Simulation summary

SnHfO4 (space group Pmc2_1, orthorhombic) | MACE-MPA-0+D3(BJ) (machine-learned potential) | average volume per atom 17.9 Å³ per atom
FeCsS2 (space group Immm, orthorhombic), uniaxial [010] strain of +1.5%, laterally clamped | GGA-PBEsol | net magnetization 0.00 μ_B/atom
CuAl2-type In2Cu (space group I4/mcm) | GGA-PBEsol | ΔEf -0.02 eV atom⁻¹
ordered CdSe0.5Te0.5 (space group P3m1, trigonal), (0001) in-plane biaxial strain of +1.6% | PBE+D3 | strain energy 3.452 meV per atom | mean in-plane stress (negative in compression) 1.067 GPa
Nb2Na2O3Se3 (space group R3, rhombohedral) | WC (remark: doubtful: it includes the strain energy of another functional's geometry) | ΔEf -1.53 eV atom⁻¹
Ti2NiSi6 (space group Immm), on the lattice of Co2NiSi6 | GGA-PBEsol | N(E) within ~0.2 eV of EF 0.460 states/eV per atom
MgCaNH (space group I4_1md, tetragonal), (100) in-plane biaxial strain of +1.5% | r²SCAN0 | theoretical bandgap energy 3.63 eV
Ge2As2Te5 (space group P-3m1, trigonal), (0001) plane strained biaxially by +4.5%, remaining dimensions unchanged | LDA | theoretical Eg^dir 0.337 eV